Formula	Space group	Theory	Result	lab value
BaRh2Sn	R-3m	r2SCAN meta-GGA	energy of formation -0.49 eV/atom	-
TaV2Sn	P4/mmm	r2SCAN meta-GGA	permittivity at 633 nm (ε1) 7.2; permittivity at 633 nm (ε2) 32	-
spinel Al2HgS4	-	r2SCAN meta-GGA	shear modulus 35.1 GPa; Young's modulus 92.9 GPa; Poisson ratio 0.32; density 4.63 g/cm³; hydrostatic bulk modulus 88.1 GPa; universal anisotropy index 1.9	density 4.68 g/cm³ (spinel, metastable high-pressure phase, X-ray density)
La8Ir3PtTe4	R-3m	r2SCAN+rVV10	nearest neighbours (La–Ir) 2.92 Å; nearest neighbours (La–Pt) 2.99 Å; nearest neighbours (La–Te) 3.27 Å	-
Br6LaLiNa2	R3	r2SCAN+rVV10	field gradient Vzz (Li) 0.005 ×10²¹ V/m²; field gradient's asymmetry (Li) 0.00; quadrupole coupling size (Li) 0.0050 MHz; highest NQR line (Li) 0.0025 MHz; field gradient Vzz (La) 0.40 ×10²¹ V/m²; field gradient's asymmetry (La) 0.00	-
Rb2TeS4	C2/m	r2SCAN+rVV10	nearest neighbours (S–S) 2.08 Å; nearest neighbours (Te–S) 2.71 Å; nearest neighbours (Rb–S) 3.36 Å	-
Al2CrHf6	P-62m	r2SCAN meta-GGA	mean Bader basin volume (Hf) 18.7 Å³; mean Bader basin volume (Cr) 21.0 Å³; mean Bader basin volume (Al) 23.4 Å³	-
LaZn2Zr	P4/mmm	r2SCAN meta-GGA	quadrupole coupling size (Zr) 38.0 MHz; highest NQR line (Zr) 11.4 MHz; field gradient Vzz (Zn) -0.27 ×10²¹ V/m²; field gradient's asymmetry (Zn) 0.00; quadrupole coupling size (Zn) 0.809 MHz; highest NQR line (Zn) 0.243 MHz	-
Co2Ge2Tb	I4/mmm	r2SCAN meta-GGA	net moment without 4f moments 0.00 μB per formula unit	-
BaHf15O31	P1	r2SCAN meta-GGA	energy above hull 84 meV/atom; cohesive energy 7.65 eV/atom; density 10.1 g/cm³; formation energy with spin-orbit coupling -3.697 eV/atom	-
Mg4SSe3	Pm-3m	r2SCAN meta-GGA	mean Bader basin volume (Mg) 6.0 Å³; mean Bader basin volume (Se) 34.1 Å³; mean Bader basin volume (S) 32.1 Å³	-
Cs2WS4	Pnma	r2SCAN+rVV10	shear modulus 9.3 GPa; Young's modulus 23.6 GPa; Poisson ratio 0.27; density 4.16 g/cm³; hydrostatic bulk modulus 17.1 GPa; universal anisotropy index 0.12	-
Br8Fe2SrTl	P1	r2SCAN+U+rVV10	field gradient Vzz (Tl) 6.78 ×10²¹ V/m²; field gradient's asymmetry (Tl) 0.84; field gradient Vzz (Sr) -2.64 ×10²¹ V/m²; field gradient's asymmetry (Sr) 0.82; quadrupole coupling size (Sr) 19.5 MHz; highest NQR line (Sr) 3.06 MHz	-
Y2Cu4InGa3	P-4m2	r2SCAN meta-GGA	colour CIELAB (L*) 75; colour CIELAB (a*) 10; colour CIELAB (b*) 5; colour CIELAB (C*) 12	-
Sr2MnPt3Ga4	P-4m2	r2SCAN meta-GGA	mean Bader charge (Sr) 1.41 e; mean Bader charge (Mn) 0.48 e; mean Bader charge (Pt) -1.41 e; mean Bader charge (Ga) 0.23 e	-
Ag2NiF6	P42/mnm	r2SCAN+U	mean Bader charge (Ag) 1.28 e; mean Bader charge (Ni) 1.55 e; mean Bader charge (F) -0.68 e	-